Calculated properties

The recoil ejection of Hf from the surface of fluorinated (001) surface of monoclinic HfO₂ with 7.6 bridging F per nm² (kick 50° from the outward normal at a random open azimuth to the Hf atom, which has 4 Hf-O and 2 Hf-F bonds to the surface and lies 1.13 Å below the highest atom, 1.06 nm² cell at 0 K, one trajectory after a recoil of 36.23 eV, the departing fragment being the kicked atoms with any ligands that hung on them, less any that have broken away) was studied in r2SCAN molecular dynamics (remark: may be off, as the trajectory didn't conserve energy well), where its kinetic energy of the departing fragment along the normal (at 13.06 fs) equals 14.46 eV, its kinetic energy of the departing fragment along the normal (at 25.58 fs) equals 13.94 eV, its kinetic energy of the departing fragment along the normal (at 39.04 fs) equals 11.70 eV, its kinetic energy of the departing fragment along the normal (at 53.55 fs) equals 9.70 eV, its kinetic energy of the departing fragment along the normal (at 71.32 fs) equals 6.31 eV and its kinetic energy of the departing fragment along the normal (at 92.56 fs) equals 3.88 eV.